Task: estimate the r2SCAN+D3(BJ) result for Bi$_{W}$ (5-fold site) in La$_{2}$O$_{9}$W$_{2}$ [P$\bar{1}$] (1/4 substitution).
Answer: net spin moment of the cell 1 μB and largest spin moment on one atom 0.527 μB

Task: estimate the HSE06 result for the RuV$_{2}$(10$\bar{1}$1) surface [P$\bar{3}$m1] (10.7 Å thick).
Answer: work function 3.93 eV

Task: estimate the HSE06 result for the (10-10) surface of NbAu2 [P6/mmm] (12.0 Å film).
Answer: theoretical band gap 0.00 eV

Task: estimate the HSE06 result for the Co$_{4}$FeNi$_{8}$(110) surface [C2/m] (9.5 Å thick) (remark: doubtful: the cells may be in different spin or electronic states, so their differences needn't come from the stated change).
Answer: density of states within about 0.2 eV of the Fermi level 0.220 states/eV per atom, spin polarisation near the Fermi level -8.16 % and largest spin moment on one atom 3.384 μB

Q: What does r²SCAN give for AgCa$_{2}$Ge$_{3}$Zn$_{4}$ [P$\bar{4}$m2]?
A: The lattice constant a is 4.184 Å and the lattice constant c is 10.87 Å.

Task: estimate the HSE06 result for V$_{Ba}^{0}$ (site 2 of 2) in Ba$_{3}$Nb$_{2}$O$_{9}$Y [P$\bar{3}$m1] (vs. pure elements, 30 atoms/cell) (remark: doubtful: it includes the strain energy of another functional's geometry).
Answer: formation energy 2.05 eV

Task: estimate the r²SCAN result for CsF$_{12}$RbTc$_{2}$ [R$\bar{3}$m].
Answer: theoretical band gap 0.00 eV

Q: What does OFR2 give for Fe$_{2}$Nb$_{3}$V$_{3}$ [Fmmm]?
A: The density of states within about 0.4 eV of the Fermi level is 0.810 states/eV per atom.

Task: estimate the r2SCAN+SOC result for the CsRbSbTl(010) surface [Imm2] (12.4 Å thick).
Answer: theoretical smallest direct gap 0.391 eV

Task: estimate the HSE06 result for Ag substituting for Sn (next to 3 Br and 3 I) in Sn3Br2I4 [P-3m1] (1 in 12).
Answer: theoretical widest gap near the Fermi level 2.320 eV and theoretical gap between filled and empty levels 0.000 eV

Task: estimate the HSE06 result for Mo substituting for Zr in ZrNbRu2 [P4/mmm] (1 in 8).
Answer: density of states within about 0.4 eV of the Fermi level 0.344 states/eV per atom

Task: estimate the r²SCAN result for L12-ordered AgCu$_{3}$.
Answer: volume 13.0 Å³ per atom